Calculated properties

HSE06 gives InCeNSe2 (P4/nmm, no. 129) a calculated bandgap of 1.1 eV.
r2SCAN gives LuRb3Ge3O9 (C2221, no. 20) an optical dielectric constant of 2.67, a minimum optical phonon frequency at q = 0 of 5 cm⁻¹ and a wavenumber of the highest vibrational mode at the Brillouin zone center with TO–LO splitting of 919 cm⁻¹.
HSE06 predicts that AlPS4 (I222) has a calculated bandgap of 3.6 eV.
G0W0 with spin-orbit coupling predicts that CsLiZnS2 (I-4m2) has a calculated bandgap of 4.5 eV.
HSE06 gives HgLa2O2S2 (P42/nmc, no. 137) a calculated bandgap of 2.7 eV.
r2SCAN's bands fitted to HSE06's (with spin-orbit coupling) predicts that NbAg3S4 (P-43m, no. 215) (temperature: 600, bands: hse06, doping: 21) has an Eg used (HSE06+SOC, < 0 for band overlap) of 2.53 eV.
r2SCAN predicts that VB2PO8 (P-4, no. 81) has a total (electronic + ionic) dielectric constant of 6.
PBEsol gives Sn3ZnBa (I4mm, no. 107) a ρ(300 K) of 20 μΩ·cm.
PBEsol, at 300 K with vibrations gives AgLi2Br3 (P-3m1, no. 164) a PBEsol volume at 300 K including vibrational effects of 21.95 Å3/atom.
PBE gives ZrAuN2 (P63/mmc, no. 194) a mass density of 8.76 g/cm³, an energy above the lowest-energy combination of other phases of 470 meV per atom, an energy of cohesion of 5.38 eV per atom and a D(EF) of 0.97 per eV per atom.
r2SCAN predicts that Sr2H2IBr (P4mm, no. 99) has an optical dielectric constant of 3.86.
r2SCAN gives V2ZrH3 (C2, no. 5) a calculated bandgap of 0.0 eV.